We ran PBEsol + transition-state theory with r2SCAN vibrations on a Mo_i center in tetragonal molybdenum disilicide [I4/mmm] (remark: the same calculation in r2SCAN missed its lab check on diffusion in compounds; its lowest form is Mo on Si's site plus Si interstitial; a lower path may exist) and found that its log10 of the defect's own diffusion coefficient in cm²/s at 300 °C (along c) is -21.4.
We ran RPBE + transition-state theory with r2SCAN vibrations on surface V_Si on PdSi(001) (MnP prototype, Si termination) (non-reconstructed surface, lowest-γ termination) (remark: the same calculation in r2SCAN missed its lab check on pure metals' adatoms; its lowest form is 2 × Si vacancy plus Si adatom; a lower path may exist; a lower form of the defect may exist; may depend on the cell's size; may not be converged with the cell's size; this ideal face wouldn't be stable in equilibrium) and found that its log10 of the defect's own diffusion coefficient in cm²/s at 300 °C (along [010]) is -11.4.
When a Si_i center in hexagonal palladium silicide [P-62m] is calculated with RPBE + transition-state theory with r2SCAN vibrations (remark: the same calculation in r2SCAN missed its lab check on diffusion in compounds; the vibrations may not be converged with the k-points; a lower path may exist; the crystal distorts easily, so it may depend on the cell; may be far off, as the crystal is nearly unstable), the log10 of the defect's own diffusion coefficient in cm²/s at 300 °C (in the basal plane) is -23.4.